DFT results

## La1 Ni1 Si1 (210) (space group No. 198), spin-restricted
r²SCAN results
work function Φ: 3.59 eV

## F1 Hf2 Li1 O4 (space group No. 63)
HSE06 results
calculated smallest direct gap: 6.99 eV
density: 6.76 g/cc
formation energy with respect to competing phases: 124 meV per atom

## CsTaSe3 (space group Cmc21)
a fit to the RPA's screening (on r2SCAN's bands) results
range-separation parameter: 1.16 Å⁻¹

## ordered Mg₀.₅Zn₀.₅P₂ (space group No. 76)
LAK results
magnetic moment per atom: 0.00 μB per atom